When the band of the O-H stretch of weakly hydrogen-bonded OH bonded to Si (the higher in wavenumber of 2 such; 3 modes per cell) at the reacting site before the step O-H* + MoOCl4 → O-MoOCl3* + HCl on α-cristobalite SiO₂(101) surface with 4.9 single silanol groups per nm² (slab model with a cell area of 1.6 nm²) is calculated with r2SCAN+rVV10 (remark: such values missed their lab check in r2SCAN+rVV10; rough for a hydrogen-bonded group), the ν_anh (Morse estimate) is 3582 cm-1.